Computed values

Within LAK on r2SCAN geometries, an In atom (bonded to 5 O; 2.77 Å from the defect) at interstitial H (charge +1; as a hydroxyl; nearest metals Ga at 2.2 Å, Ga at 2.5 Å, In at 2.7 Å, In at 2.8 Å and Ga at 2.8 Å) in amorphous In-Ga oxide (In:Ga = 2:1) (remark: such values missed their lab check, which had only other elements; a learned potential made the glass; the sign means little, as η is near 1) is found to have a ¹¹⁵In NQCC (C_Q) of -198 MHz. An In atom (neighbours O at 2.13, 2.15, 2.19 and 2.20 Å; H at 1.74 Å; nearest metal Zn at 3.15 Å; 1.74 Å from the defect) at an O vacancy holding two H (charge 0; as two H on metals; the missing O was bonded to 1 In and 2 Zn; nearest metals Zn at 2.0 Å, In at 2.1 Å, Zn at 2.3 Å, In at 3.4 Å and In at 3.4 Å) in a-In-Zn-O (cation ratio In:Zn = 2:1) was studied in r²SCAN (remark: such values missed their lab check, which had only other elements; a learned potential made the glass), where its ¹¹⁵In NQCC (C_Q) equals -262 MHz and its η (EFG) equals 0.36.